DFT results

We ran DFT-HSE06 on interstitial Pt in amorphous HfO2 (mean over sites) (remark: this method missed its lab check; a learned potential made the glass; only 1 of 6 sites gave a value) and found that its vertical trap level above the valence band edge for q = 0 → -1 is 5.60 eV and its unrelaxed charge transition level, energy below E_CBM, 0 → -1 in the 0 geometry is -0.17 eV. When amorphous AlBOxNy (Al:B = 58:42, O:N = 70:30) is calculated with r2SCAN+rVV10 (remark: a learned potential made the glass), the mass density (ρ) is 2.792 g/cm3, the elastic modulus (E) is 150.238 GPa, the average coordination number of the cations is 3.907, the average bond length d_avg is 1.705 Å and the ΔEf is -2.343 eV atom⁻¹. We ran r2SCAN+rVV10 on amorphous Ge0.33As0.09Te0.58 (remark: a learned potential made the glass) and found that its mass density (ρ) is 5.40 g/cm3. When amorphous Ge18Se70Te12 is calculated with r2SCAN+rVV10 (remark: a learned potential made the glass), the mean Z*_Ge is 2.42 e, the mean Z*_Se is -0.75 e and the mean Z*_Te is 0.67 e. When amorphous SiBOxNy (Si:B = 91:9, O:N = 15:85) is calculated with DFT-r2SCAN (remark: a learned potential made the glass), the total dielectric constant (electronic + ionic) is 7.586. We ran r2SCAN with HSE06's shift on amorphous La66Si25Sr9 oxynitride with 21% N (remark: a learned potential made the glass) and found that its computed Tauc gap is 3.674 eV and its refractive index n at λ = 633 nm is 2.056. When amorphous Ga0.13Si0.16S0.71 is calculated with r2SCAN+D3 (remark: a learned potential made the glass), the formation energy E_f is -0.481 eV atom⁻¹. We ran r2SCAN+rVV10 on amorphous Ta0.64Zr0.2Ti0.16O2.32 (remark: a learned potential made the glass) and found that its isochoric specific heat capacity from harmonic phonons at 100 K is 0.141 J g⁻¹ K⁻¹, its isochoric specific heat capacity from harmonic phonons at 150 K is 0.212 J g⁻¹ K⁻¹, its isochoric specific heat capacity from harmonic phonons at 200 K is 0.268 J g⁻¹ K⁻¹, its isochoric specific heat capacity from harmonic phonons at 250 K is 0.310 J g⁻¹ K⁻¹, its isochoric specific heat capacity from harmonic phonons at 300 K is 0.341 J g⁻¹ K⁻¹ and its isochoric specific heat capacity from harmonic phonons at 400 K is 0.383 J g⁻¹ K⁻¹.